DFT results

rhombohedral N2 Ru1 Zr1 (11-20) surface (space group R-3m), film 8.3 angstroms in thickness; PET-OMat-S+D3(BJ) (machine-learned potential); surface energy 3.24 J/m²
CaF2-type NiSi2 (111) surface, film 18.7 angstroms in thickness; GGA-PBE (remark: doubtful: it includes the strain energy of another functional's geometry); surface energy 1.01 J/m²
orthorhombic Ge1 Ni2 Si1 (010) surface (space group Pmn2_1), film 5.2 angstroms in thickness; PET-OMat-S (machine-learned potential); surface energy 1.50 J/m²
antifluorite Ca2Si (111) surface, film 8.3 angstroms in thickness; PET-OMAD-S (machine-learned potential); surface energy 0.48 J/m²
CoCu (space group C2/m), (100) surface, 12.3 Å film; GGA-PBE; surface energy 1.52 J/m²
trigonal Al1 Cu2 Ni1 (11-20) surface (space group P3m1), film 8.0 angstroms in thickness; GGA-PBE; surface energy 1.43 J/m²
TlSe-type TlInTe2 (101) surface, film 10.9 angstroms in thickness; r²SCAN; surface energy 0.36 J/m²
hcp Ni (space group P63/mmc), (0001) surface, 15.9 Å film; PET-OMat-S (machine-learned potential); surface energy 1.95 J/m² [measured: Ni (Fm-3m): mean surface energy 2.28 J/m² (solid-vapor surface)]
orthorhombic Si2 Zr1 (110) surface (space group Fddd), film 4.4 angstroms in thickness; GGA-PBEsol (remark: doubtful: it includes the strain energy of another functional's geometry); surface energy 2.02 J/m²
Co2GeSi (space group P21), (100) surface, 13.6 Å film; PW91 (remark: doubtful: it includes the strain energy of another functional's geometry); surface energy 1.46 J/m²
rhombohedral Al1 In1 N1 Sb1 (11-20) surface (space group R3m), film 3.8 angstroms in thickness; GGA-PBE; surface energy 0.28 J/m²
perovskite LaRhO3 (100) surface, film 5.7 angstroms in thickness; PET-MAD-S 1.6 (machine-learned potential); surface energy 1.43 J/m²